Q: What does SevenNet-l3i5 (machine-learned potential) give for PdIr2Si3 (P4mm) (remark: doubtful: it relaxed to a cell whose proportions differ from the given one's by over 8%)?
A: The lowest optical phonon at the zone centre (negative if imaginary) is 38.39 cm⁻¹.

Task: estimate the PET-MAD-S 1.6 (machine-learned potential) result for Th3Al2 (P4/mbm) (+3% biaxial strain in the (001) plane).
Answer: lowest optical phonon at the zone centre (negative if imaginary) 45.16 cm⁻¹

Q: What does LDA give for TlInS2-II (R-3m) (+2.25% shear strain between [0001] and [11-20])?
A: The lowest optical phonon at the zone centre (negative if imaginary) is 44.56 cm⁻¹.

Task: estimate the PET-OMat-S+D3(BJ) (machine-learned potential) result for Mg2SnSiN4 (I-4).
Answer: lowest optical phonon at the zone centre (negative if imaginary) 222.3 cm⁻¹

Q: What does PBE give for Li3PS4 (I-42m) (at 2.5 GPa)?
A: The lowest optical phonon at the zone centre (negative if imaginary) is 91.53 cm⁻¹.

Q: What does PBEsol give for CdZnIn4O8 (F-43m)?
A: The lowest optical phonon at the zone centre (negative if imaginary) is 76.77 cm⁻¹ and the birefringence (extraordinary less ordinary index) is 0.000.

Task: estimate the PET-OMat-S (machine-learned potential) result for MoTaW2 (Cmm2).
Answer: lowest optical phonon at the zone centre (negative if imaginary) 88.62 cm⁻¹

Task: estimate the MACE-MPA-0 (machine-learned potential) result for TiVO4 (I-4m2).
Answer: lowest optical phonon at the zone centre (negative if imaginary) 26.43 cm⁻¹

Task: estimate the PBEsol result for ScGaAl2N4 (P-42m) (-0.8% biaxial strain in the (001) plane).
Answer: lowest optical phonon at the zone centre (negative if imaginary) 208.0 cm⁻¹ and mean electronic relative permittivity 5.697

Q: What does PET-OMat-S (machine-learned potential) give for NiCu2Sn (Pmmn)?
A: The lowest optical phonon at the zone centre (negative if imaginary) is 83.58 cm⁻¹.

Task: estimate the r2SCAN result for AgCoAl (I4mm).
Answer: lowest optical phonon at the zone centre (negative if imaginary) 134.6 cm⁻¹

Task: estimate the MACE-MPA-0 (machine-learned potential) result for Pb2ScTaO6 (P4/mmm).
Answer: lowest optical phonon at the zone centre (negative if imaginary) -142.2 cm⁻¹

Q: What does PET-OMAD-S (machine-learned potential) give for LaScSn (I4/mmm)?
A: The lowest optical phonon at the zone centre (negative if imaginary) is 56.34 cm⁻¹.

Q: What does PBE+D4 give for rhombohedral Bi2Se3 (R-3m)?
A: The lowest optical phonon at the zone centre (negative if imaginary) is 43.50 cm⁻¹.

Q: What does PBE+D4 give for an ultrathin sheet of LiBr?
A: The lowest optical phonon at the zone centre (negative if imaginary) is 62.99 cm⁻¹.

Task: estimate the r2SCAN result for GaTaO4 (I41/amd).
Answer: lowest optical phonon at the zone centre (negative if imaginary) 117.9 cm⁻¹

Q: What does PBE give for CrMoO6 (P4mm)?
A: The lowest optical phonon at the zone centre (negative if imaginary) is -1142 cm⁻¹.

Task: estimate the PET-MAD-S 1.6 (machine-learned potential) result for WGe2 (I4/mmm).
Answer: lowest optical phonon at the zone centre (negative if imaginary) 168.1 cm⁻¹

Q: What does r2SCAN give for an ultrathin sheet of VTe2?
A: The lowest optical phonon at the zone centre (negative if imaginary) is 88.32 cm⁻¹.

Task: estimate the r2SCAN result for ordered Si0.625Ge0.375 (P-43m) (-2.25% uniaxial strain along [110], other dimensions held).
Answer: lowest optical phonon at the zone centre (negative if imaginary) 104.1 cm⁻¹

Task: estimate the PET-OMat-S (machine-learned potential) result for CdZnSe2 (P63mc).
Answer: lowest optical phonon at the zone centre (negative if imaginary) 31.74 cm⁻¹

Task: estimate the MACE-MPA-0 (machine-learned potential) result for ZrTaPdZn (P4mm).
Answer: lowest optical phonon at the zone centre (negative if imaginary) 94.54 cm⁻¹

Q: What does SevenNet-l3i5 (machine-learned potential) give for ordered PdGe0.5Si0.5 (P21) (remark: doubtful: it relaxed to a cell whose proportions differ from the given one's by over 8%)?
A: The lowest optical phonon at the zone centre (negative if imaginary) is 56.63 cm⁻¹.

Q: What does PBE give for MgSiO3 (C2/m) (+2.25% uniaxial strain along [010], other dimensions held)?
A: The lowest optical phonon at the zone centre (negative if imaginary) is 143.8 cm⁻¹.

Task: estimate the MACE-MPA-0 (machine-learned potential) result for NdAl2BO6 (R32) (remark: not the ground state).
Answer: lowest optical phonon at the zone centre (negative if imaginary) -71.32 cm⁻¹

Q: What does PBE give for argutite (GeO2) (+2% biaxial strain in the (001) plane)?
A: The lowest optical phonon at the zone centre (negative if imaginary) is 159.1 cm⁻¹.

Q: What does PBE+D3(BJ) give for ZrPtS4 (P2/m)?
A: The lowest optical phonon at the zone centre (negative if imaginary) is -119.7 cm⁻¹.

Task: estimate the rigid-ion Morse (force field) result for GeSiO4 (Cmmm).
Answer: lowest optical phonon at the zone centre (negative if imaginary) 189.0 cm⁻¹

Task: estimate the optB88-vdW result for Ca2AsBr (P-6m2).
Answer: lowest optical phonon at the zone centre (negative if imaginary) 73.32 cm⁻¹

Task: estimate the MACE-MPA-0 (machine-learned potential) result for IrCo2Ni (P4/mmm).
Answer: lowest optical phonon at the zone centre (negative if imaginary) 111.3 cm⁻¹

Q: What does r2SCAN give for Mg3Zn2S5 (I4/mmm)?
A: The lowest optical phonon at the zone centre (negative if imaginary) is 24.42 cm⁻¹.

Task: estimate the PET-MAD-S 1.6 (machine-learned potential) result for B1 ZrN (-1.5% biaxial strain in the (001) plane).
Answer: lowest optical phonon at the zone centre (negative if imaginary) 464.8 cm⁻¹